Computed values

[HSE06 on r²SCAN geometries] amorphous InGaZnO4, Ga atom (bonded to 5 O; 3.92 Å from the defect) at an O vacancy (charge +2; the missing O was bonded to 2 In and 1 Ga; nearest metals In at 2.3 Å, Ga at 2.9 Å, In at 3.0 Å, Ga at 3.7 Å and Ga at 3.8 Å) (remark: such values missed their lab check; a learned potential made the glass): quadrupole coupling C_Q of ⁷¹Ga = 18.7 MHz